Calculations on a surface O atom (bonded to 2 Zr, and to Hf of the adsorbate; 0.1 Å above the adsorbate-free surface's top heavy atom) beside intact adsorbed Hf(NMe2)4 on bare m-ZrO2(-111) surface (adsorption density 0.75 nm⁻²) with r2SCAN+rVV10 yield a smallest bonded O–Zr distance of 2.07 Å, a longest O-Zr bond distance of 2.18 Å and a d(O–Hf_ads) of 2.18 Å.
With harmonic transition-state theory on r2SCAN+rVV10//rev-vdW-DF2, we obtain for the reaction MoCp2Cl2* + AlH2* → MoCp2Cl* + AlH2Cl* on Mo(110) (remark: the same calculation in rev-vdW-DF2 missed its lab check on barriers; the path may rise further; the barrier may be far too high, as the path may not begin at the reactant's lowest pose; only an estimate, as no saddle converged) a common logarithm of the rate constant of the forward reaction in s⁻¹ per site, at 200 °C and unit coverages of 3.9, a common logarithm of the rate constant of the forward reaction in s⁻¹ per site, at 300 °C and unit coverages of 5.4, a common logarithm of the rate constant of the forward reaction in s⁻¹ per site, at 400 °C and unit coverages of 6.4 and a log10(k_rev/s⁻¹) at 300 °C, per site at unit coverages of -22.7.